DFT results

crystal  case  functional  remark  result
slab model of the orthorhombic Pca21 ZrO2 (110) surface (free-standing, 8 cation layers)  polar axis along c, 1 HF adsorbed on each surface per 37 Å² cell  r2SCAN+rVV10  not checked against measurements  polar displacement in the film's middle as a share of the bulk's (along the bulk's direction) 90 %; polar displacement of the cations relative to the anions in the film's middle (in-plane magnitude) 0.260 Å; polar displacement of the cations relative to the anions in the film's middle (out-of-plane magnitude) 0.000 Å
slab model of the orthorhombic Pca21 HfO2 (011) surface (free-standing, 6 cation layers)  polar axis [001], no adsorbates  r2SCAN+rVV10  not checked against measurements; it may have no barrier to the lower form; only metastable  polar displacement in the film's middle as a share of the bulk's (along the bulk's direction) 59 %; polar displacement of the cations relative to the anions in the film's middle (in-plane magnitude) 0.194 Å; polar displacement of the cations relative to the anions in the film's middle (toward the positive face) 0.057 Å
a free-standing (111) film of 5 cation layers cut from polar orthorhombic (Pca21) Hf0.5Zr0.5O2  polar axis c, Hf and Zr in alternate planes, bare  r2SCAN+rVV10  not checked against measurements  polar displacement in the film's middle as a share of the bulk's (along the bulk's direction) 77 %; polar displacement of the cations relative to the anions in the film's middle (in-plane magnitude) 0.223 Å; polar displacement of the cations relative to the anions in the film's middle (toward the positive face) 0.063 Å
4-cation-layer free-standing (10-10) slab of hexagonal wurtzite ZnO (P63mc)  bare surfaces  r2SCAN+rVV10  not checked against measurements  polar displacement in the film's middle as a share of the bulk's (along the bulk's direction) 106 %; polar displacement of the cations relative to the anions in the film's middle (in-plane magnitude) 0.664 Å; polar displacement of the cations relative to the anions in the film's middle (out-of-plane magnitude) 0.000 Å